Computed values

Within rev-vdW-DF2, ZrBi2Au2O4Se2 in #139 is found to have an E_f of -1.38 eV per atom. TiAg3F7 in #160 was studied in DFT (PBEsol), where its E_f equals -2.00 eV per atom. Within HSE06+D3(BJ), NbHf2Se2Te4 in #156 (remark: doubtful: it includes the strain energy of another functional's geometry) is found to have an E_f of -0.97 eV per atom. ordered In0.4Al0.6As0.2Sb0.8 in #160 was studied in PET-OMat-S (machine-learned potential), where its E_f equals -0.16 eV per atom.